{"formula": "gaseous WHCl2⁺", "case": "triplet, cation of: dichlorohydridotungsten", "xc": "ωB97X-D3(BJ)", "vibrational zero-point energy [eV]": 0.243}
{"formula": "gaseous GaMe3(SMe2)⁻", "case": "doublet, in loosely held pieces, anion of: (dimethyl sulfide)trimethylgallium", "xc": "ωB97X-D3(BJ)", "vibrational zero-point energy [eV]": 4.796}
{"formula": "gaseous CrOBr⁻", "case": "quintet, anion of: bromooxochromium", "xc": "ωB97X-D3(BJ)", "vibrational zero-point energy [eV]": 0.076}
{"formula": "gaseous 1-C4F8⁺", "case": "doublet, cation of: octafluoro-1-butene", "xc": "ωB97X-D3(BJ)", "vibrational zero-point energy [eV]": 1.295}
{"formula": "gaseous ScOCl⁻", "case": "doublet, anion of: chlorooxoscandium", "xc": "ωB97X-D3(BJ)", "vibrational zero-point energy [eV]": 0.089}
{"formula": "gaseous TiCp2Cl2⁻", "case": "doublet, anion of: dichlorobis(cyclopentadienyl)titanium", "xc": "ωB97X-D3(BJ)", "vibrational zero-point energy [eV]": 4.703}
{"formula": "gaseous Rh(thd)(CO)2", "case": "name: dicarbonyl(2,2,6,6-tetramethyl-3,5-heptanedionato)rhodium", "xc": "ωB97X-D3(BJ)", "vibrational zero-point energy [eV]": 8.227}
{"formula": "gaseous Ta(NH2)2⁺", "case": "triplet, cation of: diamidotantalum", "xc": "ωB97X-D3(BJ)", "remark": "a ground state's spin is unsure", "vibrational zero-point energy [eV]": 1.361, "lowest normal-mode frequency (harmonic) [cm⁻¹]": 52, "largest harmonic wavenumber [cm⁻¹]": 3601}
{"formula": "gaseous RuH2(PF3)3⁻", "case": "doublet, anion of: dihydridotris(trifluorophosphine)ruthenium", "xc": "ωB97X-D3(BJ)", "vibrational zero-point energy [eV]": 1.232}
{"formula": "gaseous Ru(Me-amd)2(CO)2", "case": "name: dicarbonylbis(N,N'-dimethylacetamidinato)ruthenium", "xc": "ωB97X-D3(BJ)", "vibrational zero-point energy [eV]": 7.682}
{"formula": "gaseous Si(NMe2)3(OiPr)", "case": "name: tris(dimethylamino)(isopropoxy)silane", "xc": "ωB97X-D3(BJ)", "vibrational zero-point energy [eV]": 9.552}
{"formula": "gaseous TaHCl3⁺", "case": "singlet, cation of: trichlorohydridotantalum", "xc": "ωB97X-D3(BJ)", "vibrational zero-point energy [eV]": 0.311, "lowest normal-mode frequency (harmonic) [cm⁻¹]": 92, "largest harmonic wavenumber [cm⁻¹]": 2053}
{"formula": "gaseous MoMeF3", "case": "name: trifluoro(methyl)molybdenum", "xc": "ωB97X-D3(BJ)", "vibrational zero-point energy [eV]": 1.139, "lowest normal-mode frequency (harmonic) [cm⁻¹]": 112, "largest harmonic wavenumber [cm⁻¹]": 3138}
{"formula": "gaseous AlMe3(C2H4)⁺", "case": "doublet, cation of: (ethylene)trimethylaluminium", "xc": "ωB97X-D3(BJ)", "vibrational zero-point energy [eV]": 4.322}
{"formula": "gaseous CoS2⁻", "case": "quintet, anion of: cobalt disulfide", "xc": "ωB97X-D3(BJ)", "remark": "a ground state's spin is unsure", "vibrational zero-point energy [eV]": 0.069}
{"formula": "gaseous SiMe2I2⁻", "case": "doublet, anion of: diiododimethylsilane", "xc": "ωB97X-D3(BJ)", "vibrational zero-point energy [eV]": 2.046}
{"formula": "gaseous Mo(CO)4(PF3)⁻", "case": "doublet, anion of: tetracarbonyl(trifluorophosphine)molybdenum", "xc": "ωB97X-D3(BJ)", "vibrational zero-point energy [eV]": 1.163}
{"formula": "gaseous SnHI2⁻", "case": "singlet, anion of: hydridodiiodotin", "xc": "ωB97X-D3(BJ)", "vibrational zero-point energy [eV]": 0.195}
{"formula": "gaseous TeMe(SMe)⁻", "case": "doublet, anion of: (methanethiolato)(methyl)tellurium", "xc": "ωB97X-D3(BJ)", "vibrational zero-point energy [eV]": 2.025}
{"formula": "gaseous FeF3⁻", "case": "quintet, anion of: iron trifluoride", "xc": "ωB97X-D3(BJ)", "vibrational zero-point energy [eV]": 0.128}
{"formula": "gaseous RuO(OH)2⁺", "case": "doublet, cation of: dihydroxooxoruthenium", "xc": "ωB97X-D3(BJ)", "vibrational zero-point energy [eV]": 0.793, "lowest normal-mode frequency (harmonic) [cm⁻¹]": 162, "largest harmonic wavenumber [cm⁻¹]": 3769}
{"formula": "gaseous NClBr", "case": "name: bromochloronitrogen", "xc": "ωB97X-D3(BJ)", "vibrational zero-point energy [eV]": 0.103}
{"formula": "gaseous HfCp(OMe)3⁺", "case": "doublet, cation of: (cyclopentadienyl)trimethoxohafnium", "xc": "ωB97X-D3(BJ)", "vibrational zero-point energy [eV]": 5.652}
{"formula": "gaseous IrCp(py)", "case": "name: (cyclopentadienyl)(pyridine)iridium", "xc": "ωB97X-D3(BJ)", "vibrational zero-point energy [eV]": 4.809}